CuAg₅ (Cm)
functional: r2SCAN meta-GGA
mean atoms-in-molecules (AIM) basin volume for Cu: 13.4 Å^3
mean atoms-in-molecules (AIM) basin volume for Ag: 17.0 Å^3

SrAg₃Co₄O₁₂ (Im3̄)
functional: r2SCAN+U
mean atoms-in-molecules (AIM) basin volume for Ag: 12.6 Å^3
mean atoms-in-molecules (AIM) basin volume for Sr: 13.7 Å^3
mean atoms-in-molecules (AIM) basin volume for Co: 7.3 Å^3
mean atoms-in-molecules (AIM) basin volume for O: 10.3 Å^3

Ti₄CrTc₅ (P4/mmm)
functional: r2SCAN meta-GGA
mean atoms-in-molecules (AIM) basin volume for Ti: 9.4 Å^3
mean atoms-in-molecules (AIM) basin volume for Cr: 10.6 Å^3
mean atoms-in-molecules (AIM) basin volume for Tc: 19.1 Å^3

ScPd₂Al (P6₃/mmc)
functional: r2SCAN meta-GGA
mean atoms-in-molecules (AIM) basin volume for Sc: 11.1 Å^3
mean atoms-in-molecules (AIM) basin volume for Pd: 23.9 Å^3
mean atoms-in-molecules (AIM) basin volume for Al: 9.0 Å^3